When an O atom (neighbours Ga at 1.89 Å (which has 4 O), Zn at 1.93 Å (3 O), Ga at 1.96 Å (5 O); 2.99 Å from the defect) at an O vacancy (charge 0; the missing O was bonded to 2 Ga and 1 Zn; nearest metals Ga at 1.5 Å, Ga at 1.6 Å, Zn at 1.9 Å, Ga at 3.5 Å and Zn at 3.5 Å) in In-Ga-Zn oxide (amorphous, 1:3:2 metal atomic ratio) (broadening width 1 eV, energies corrected to reproduce the experimental peak in ZnO) is calculated with LAK with a full core hole on r2SCAN geometries (remark: such values missed their lab check; a learned potential made the glass), the O K-edge absorption onset at a cross section of 0.25 Mb is 531.63 eV, the intensity-weighted mean energy of the O K-edge absorption (528–548 eV) is 538.45 eV, the O K-edge XANES peak energy (peak 1 of 4) is 534.8 eV, the energy position of oxygen K-edge XANES peak 2 of 4 is 537.3 eV, the energy of the 3rd of 4 peaks in the O K-edge XAS spectrum is 539.9 eV and the E$_{peak}$ (O K-edge XAS, peak 4 of 4) is 543.8 eV.

When a C atom (in a molecule with no bond to the surface; bonded to 3 H and C; one of 6 alike) of intact adsorbed SiH2(NHtBu)2 on hydroxyl-terminated α-Al$_{2}$O$_{3}$(0001) at a bridging OH coverage of 15.3 nm⁻² (adsorbed at a surface density of 0.73 × 10¹⁴ per cm²) is calculated with PBEsol ΔSCF on r2SCAN+rVV10 geometries (remark: not checked against measurements), the core-level C 1s binding-energy shift (relative to C bonded to 3 H and C in gaseous SiH2(NHtBu)2) is -0.77 eV.

When the reaction Ge-S + H2 → Ge-H + H-S of one molecule with one Ge-S bond in vitreous GeS$_{2}$ (one typical scissile bond of 2.26 Å in the bare host, first coordination shell of the Ge to be attacked: 4 S, of the leaving S: 2 Ge subtending 82°) is calculated with r2SCAN+rVV10 (remark: a learned potential made the glass), the net atomic charge on the attacked Ge (Bader) is 1.39 e and the Bader charge of the leaving sulfur is -0.71 e.

When the gas-phase reaction between Nb(CH$_{3}$)$_{3}$Cl$_{2}$ and SiCl$_{2}$ yielding the insertion product Nb(SiCl$_{2}$CH$_{3}$)(CH$_{3}$)$_{2}$Cl$_{2}$ is calculated with transition-state theory with Eckart tunneling on ωB97M-V//ωB97X-D3(BJ) (remark: this method missed its lab check on rates; a lower saddle may exist; may be far slower at low pressure), the decadic logarithm of the fraction of reactive collisions in the infinite-pressure limit at 100 °C is -7.1, the decadic logarithm of the fraction of reactive collisions in the infinite-pressure limit at 200 °C is -6.8, the decadic logarithm of the fraction of reactive collisions in the infinite-pressure limit at 300 °C is -6.5 and the decadic logarithm of the fraction of reactive collisions in the infinite-pressure limit at 400 °C is -6.3.

When the manganese interstitial (Mn$_{\mathrm{i}}$) in diamond-cubic Ge (at the measured lattice, charge +1, spin 2, about C3v symmetry, nucleus: Ge with 4 Ge at 2.43 to 2.44 Å, 5.02 Å from the atom with the most spin, mean of 3 alike) is calculated with r2SCAN on HSE06 geometries, the Voronoi spin population of the atom is 0.015 electrons.

When the reaction BCl3 → BCl2* + Cl* (dissociative adsorption) on bare monoclinic HfO$_{2}$($\bar{1}$11) (A$_{cell}$ = 1.31 nm²) is calculated with HSE06-D3(BJ)//r2SCAN+rVV10 (remark: r2SCAN+rVV10 missed its lab check on barriers), the energy barrier relative to the adsorbed reactants is 0.22 eV, the E$_{TS}$ relative to the separated reactants is -2.88 eV and the reverse barrier height is 0.11 eV.

When the calcium–vacancy complex (Ca$_{\mathrm{Ga}}$–V$_{\mathrm{Ga}}$) in β-Ga$_{2}$O$_{3}$ (4-fold O-coordinated Ga site (mean distance 1.84 Å) and 6-fold O-coordinated Ga site (mean distance 2.00 Å), total magnetic moment 0 μB for q = -2 and 1 μB for q = -3, metastable configuration for q = -2) is calculated with DD-r2SCAN (remark: one charge is never the lowest (negative U); may be a broken-symmetry spin state; the pair isn't bound at some charges; an unsure charge correction; the carrier's state changes on the way, so the curve is extrapolated; such barriers missed their lab check, and real ones can be far lower), the Marcus barrier for electron capture in charge state -2 is 0.50 eV.

When WOF$_{4}$* → WOF$_{3}$* + F* on tetragonal WSi$_{2}$(112), Si-terminated, 3.2 N(CH$_{3}$)$_{2}$ nm⁻² precoverage (slab cell with a surface area of 1.24 nm²) is calculated with RPBE//rev-vdW-DF2 (remark: DFT didn't follow the whole path; the clean surface's value is doubtful), the change in transition-state energy from the clean surface, with both energies relative to the gas is 0.59 eV.

When rhenium atoms randomly occupying aluminum lattice sites in ScAl$_{3}$ (#221) (defect-to-lattice-site ratio 2.9:100, corresponding to 4% of the aluminum positions) is calculated with DFT (PBEsol), the smallest nearest-neighbour separation between rhenium atoms is 2.80 Å, the d$_{min}$(Re–Sc) is 2.82 Å, the d$_{min}$(Re–Al) is 2.72 Å, the smallest nearest-neighbour separation between scandium atoms is 4.01 Å, the d$_{min}$(Sc–Al) is 2.79 Å and the smallest nearest-neighbour separation between aluminum atoms is 2.68 Å.

We ran r2SCAN-D4/SMD//B3LYP-D4 on the aqueous cleavage of the In-N bond of In(NH$_{2}$)$_{2}$(NH$_{3}$)-NHIn(NH$_{2}$)$_{2}$(NH$_{3}$) (a cluster model of InN) by H$_{2}$O$_{2}$ (keeping its O-O bond) (3 additional explicit water molecules, 1 M etchant, pathway in which the metal first binds the incoming group) (remark: this method missed its lab check; includes the metal's uptake of water; the metal may hold too few waters; forms with a further bridge, which can be much lower, were left out) and found that its ΔG$_{RC}$ relative to isolated reactants (T = 25 °C) is -219.9 kJ/mol, its ΔG$_{TS1}$ relative to the sum of the isolated reactants (In–O bond making, T = 25 °C) is -204.6 kJ/mol, its ΔG(separated reactants → intermediate) at 25 °C, with the bond still intact and a new ligand other than water on the metal is -237.5 kJ/mol, its ΔG$_{TS2}$ relative to the free reactants (In-N breaking, T = 25 °C) is -191.7 kJ/mol and its free energy of the product complex with respect to the isolated reactants at 25 °C is -214.9 kJ/mol.

We ran r2SCAN+rVV10//rev-vdW-DF2 on the reaction Al(CH3)2Cl* + CuI* → Al(CH3)2ClI* + Cu* on Al/Cu-terminated η2-CuAl(001) (axes b < c < a) (remark: the same calculation in rev-vdW-DF2 missed its lab check; no saddle was found on the path; further bonds break past the saddle) and found that its top of the proposed energy profile, referenced to the individually adsorbed reactants is 1.28 eV.

We ran LAK on r2SCAN geometries on a Zn atom (bonded to 4 O; 3.78 Å from the defect) at an O vacancy holding one H (charge +1; as H on metal; the missing O was bonded to 3 Ga; nearest metals Ga at 1.8 Å, Ga at 1.9 Å, Ga at 2.5 Å, Zn at 3.4 Å and Zn at 3.6 Å) in amorphous Ga-Zn oxide (Ga:Zn = 1:2) (remark: such values missed their lab check; a learned potential made the glass; includes a lasting rearrangement of the glass) and found that its ⁶⁷Zn NQCC (C_Q) is -19.8 MHz.